{"compound": "LiAlSnPbO6", "space_group": "No. 146", "method": "LDA", "remark": "doubtful: it includes the strain energy of another functional's geometry", "E_mix (ref. LiAlPb2O6 and LiAlSn2O6, both R3) [meV atom⁻¹]": -2.017}